With r2SCAN meta-GGA, we obtain for NiSc<sub>4</sub>Si<sub>5</sub> (Pmmn, #59) a calculated band gap of 0.00 eV.